formula & symmetry & case & functional & nearest-neighbor Zr–O distance [Å] & spring constant for stretching between zirconium and the closest oxygen atom [eV/Å²] & d(Zr–O) for the 2nd–4th nearest O atoms [Å] & radial force constant k$_{r}$ between Zr and each of the 2nd to 4th closest neighbouring O atoms [eV/Å²] & interatomic distance r(Zr–O) to the 5th closest O atom [Å] & k$_{stretch}$(Zr–O) for the 5th nearest O [eV/Å²] \\
\hline
rhombohedral ZnInGaO$_{4}$ (indium gallium zinc oxide) & R3m & Zr substituting for Zn (ZrZn), ordered model, charge +2 & r2SCAN meta-GGA & 1.99 & 13.2 & 2.00 & 14.3 & 2.34 & 1.2 \\